DFT results

Calculations on Au2CuZn4 (No. 166) with PET-OMat-S (machine-learned potential) yield a lowest q = 0 optical phonon frequency ν_opt (minus sign if imaginary) of 24.21 1/cm.

With PET-OMat-S (machine-learned potential), we obtain for Mn3FeNi2 (No. 123) a lowest q = 0 optical phonon frequency ν_opt (minus sign if imaginary) of 126.3 1/cm.

With rVV10, we obtain for PdSnSe3 (No. 11) a lowest q = 0 optical phonon frequency ν_opt (minus sign if imaginary) of 44.55 1/cm.

With MACE-MPA-0+D3(BJ) (machine-learned potential), we obtain for GaAlSe3 (No. 12) a lowest q = 0 optical phonon frequency ν_opt (minus sign if imaginary) of 42.56 1/cm.

With PET-MAD-S 1.6 (machine-learned potential), we obtain for Y2Pd2Cu3 (C2/m) a lowest q = 0 optical phonon frequency ν_opt (minus sign if imaginary) of 68.34 1/cm.

With PBEsol, we obtain for ZrCuGe (No. 129) a lowest q = 0 optical phonon frequency ν_opt (minus sign if imaginary) of 102.6 1/cm.

Calculations on ScRhAu2 (No. 139) with SevenNet-0 (machine-learned potential) (remark: doubtful: it relaxed to a cell whose proportions differ from the given one's by over 8%) yield a lowest q = 0 optical phonon frequency ν_opt (minus sign if imaginary) of 44.87 1/cm.

Calculations on Ru5Pt (No. 187) with PBEsol yield a lowest q = 0 optical phonon frequency ν_opt (minus sign if imaginary) of 72.48 1/cm.

With PET-OMat-S (machine-learned potential), we obtain for CaRu2CP (No. 63) a lowest q = 0 optical phonon frequency ν_opt (minus sign if imaginary) of 96.52 1/cm.

Calculations on Ti3Pd4 (No. 139) with PBEsol yield a lowest q = 0 optical phonon frequency ν_opt (minus sign if imaginary) of 81.20 1/cm.

With PBEsol, we obtain for MgNi4As2 (No. 136) a lowest q = 0 optical phonon frequency ν_opt (minus sign if imaginary) of 87.47 1/cm.

With PBEsol, we obtain for NbMo3 (No. 166) a lowest q = 0 optical phonon frequency ν_opt (minus sign if imaginary) of 161.8 1/cm.